DFT results

Within GGA-PBEsol, NaCdInCl6 (P312) is found to have an elastic stiffness constant C33 of 23.74 GPa, an elastic stiffness constant C44 of 7.48 GPa, a VRH Poisson's ratio of 0.321, a longitudinal wave velocity of the polycrystalline aggregate of 3.157 km/s, a transverse acoustic velocity vT in polycrystalline form of 1.620 km/s and a Debye temperature ΘD from the average sound velocity of 183.3 K. Within PET-OMat-S (machine-learned potential), Ni3IrGe2Si2 (Pm, No. 6) is found to have a lowest optical-branch frequency at the BZ center (negative for an imaginary mode) of 96.39 cm-1. ZrNbSe4 (P2/m) was studied in rev-vdW-DF2, where its formation energy from the elements equals -1.08 eV per atom. Within r2SCAN meta-GGA, Ga12Zr (Fm-3m, No. 225) is found to have a lowest optical-branch frequency at the BZ center (negative for an imaginary mode) of -87.79 cm-1. Within MACE-MPA-0 (machine-learned potential), CoPbKH6 (Cm, No. 8) is found to have a formation energy from the elements of -0.07 eV per atom. Within vdW-DF3-opt2, IrSr6O (P-31m, No. 162) (uniaxial strain ε = +0.8% along [0001]) is found to have a density of states within about 0.2 eV of the Fermi energy of 0.669 states/eV per atom. Within r2SCAN meta-GGA, SnInCo2Ir2Hf2 (P-4m2, No. 115) is found to have an atomic volume of 16.3 Å^3/atom. Within PBEsol+DMFT, Pd5Au (C2/m, No. 12) (at 16 GPa) is found to have a maximum long-time d-shell magnetic moment in the paramagnetic phase of 0.129 μB, a maximum instantaneous local moment of a d shell of 0.732 μB and a m*/m_band of 1.206.